Within r2SCAN+rVV10, NbCu (space group Cmcm, No. 63) is found to have a volume of 14.7 Å³ per atom. Hf3ZnN (space group Cmcm) was studied in r2SCAN+rVV10, where its formation energy equals -1.02 eV per atom. Within r²SCAN, Y2Rh3Sn5 (space group Cmc2_1, No. 36) is found to have a formation energy of -0.76 eV per atom. the (0 0 1) Mn24Fe5 surface (space group Fmm2, No. 42) was studied in r²SCAN, where its adsorption energy of O by r2SCAN equals -1.81 eV, its adsorption energy of N by r2SCAN equals -1.70 eV and its adsorption energy of N less that of O by r2SCAN equals 0.113 eV. Within PBEsol, the (1 0 0) Li2BaAu3 surface (space group Cmcm, No. 63) is found to have a surface energy of 0.67 J/m². Sc2ZrN (space group Immm, No. 71) was studied in r²SCAN, where its formation energy equals -1.00 eV per atom. CoSc7Br12 (space group R-3, No. 148) (start: HSE06) was studied in GW (G₀W₀@HSE06), where its theoretical band gap equals 1.03 eV. Within HSE06, spinel ZnGa2O4 (space group Fd-3m) is found to have a theoretical band gap of 4.40 eV.